First-principles data

When RbK3Mg2Sn2 in Pm is calculated with HSE, the calculated electronic band gap is 0.44 eV.
When Be2InO2(PO4) in No. 15 is calculated with HSE, the calculated electronic band gap is 5.16 eV.
We ran HSE on vanadium trifluoride oxide in No. 14 and found that its calculated electronic band gap is 5.40 eV.
When PbTiTaO6 in No. 163 is calculated with HSE, the calculated electronic band gap is 0.00 eV.
When C17H12N2O in No. 2 is calculated with r²SCAN+rVV10, the calculated electronic band gap is 1.95 eV.
We ran r²SCAN on Y5Al2As in No. 140 and found that its calculated electronic band gap is 0.00 eV.
We ran HSE on Na2Sn2Ge2O7 in No. 147 and found that its calculated electronic band gap is 2.74 eV.
When NaLiBaSn in No. 216 is calculated with HSE, the calculated electronic band gap is 0.00 eV.
We ran HSE on RbHgIF2 in No. 11 and found that its calculated electronic band gap is 3.34 eV.
We ran HSE on C13H16N2O5 in No. 2 and found that its calculated electronic band gap is 3.45 eV.
When Ag3In4 in P-3 is calculated with r²SCAN, the calculated electronic band gap is 0.00 eV.
We ran HSE on Cu2Mn2O7 in Fdd2 and found that its calculated electronic band gap is 2.33 eV.
When DyAgSe2 in No. 109 is calculated with HSE (remark: 4f levels left out), the calculated electronic band gap is 1.43 eV.
We ran r²SCAN+rVV10 on PdSiTe3 in No. 12 and found that its calculated electronic band gap is 0.79 eV.
When CsCa(N3)3·H2O in No. 2 is calculated with r²SCAN, the calculated electronic band gap is 4.50 eV.
We ran HSE on CaCeI4 in No. 10 and found that its calculated electronic band gap is 0.00 eV.
When Fe(H2PO4)3 in No. 167 is calculated with r²SCAN+U, the calculated electronic band gap is 3.27 eV.
We ran HSE on C7H12INO in No. 2 and found that its calculated electronic band gap is 4.57 eV.
We ran HSE on Rb4AuO in Cmcm and found that its calculated electronic band gap is 0.00 eV.
We ran r²SCAN+rVV10 on Rb2BaCdBi2 in No. 26 and found that its calculated electronic band gap is 0.09 eV.
When H-LaBO3 in P21/m is calculated with HSE, the calculated electronic band gap is 6.26 eV.
We ran r²SCAN on CaLa2HfP4 in P2/m and found that its calculated electronic band gap is 0.00 eV.
We ran GW (G0W0 from r²SCAN) on Co2Mn3O8 in No. 31 and found that its calculated electronic band gap is 1.31 eV.
When cubic double perovskite La2CoFeO6 is calculated with HSE, the calculated electronic band gap is 3.82 eV.
When (C6H8N4)Cl2 in No. 12 is calculated with HSE, the calculated electronic band gap is 3.64 eV.
When Sc5NSe4 in No. 87 is calculated with HSE, the calculated electronic band gap is 0.00 eV.
We ran HSE on Na6CoF8 in No. 225 and found that its calculated electronic band gap is 5.13 eV.
When YFeF6 in No. 225 is calculated with HSE, the calculated electronic band gap is 5.69 eV.
We ran HSE on Ag2TiV2Se6 in No. 12 and found that its calculated electronic band gap is 0.16 eV.
We ran HSE on Hg3GeTe2F6 in No. 12 and found that its calculated electronic band gap is 3.12 eV.
When Sr3Au4As2 in No. 12 is calculated with r²SCAN+rVV10, the calculated electronic band gap is 0.00 eV.
We ran HSE on LaPtAlSi2 in No. 107 and found that its calculated electronic band gap is 0.00 eV.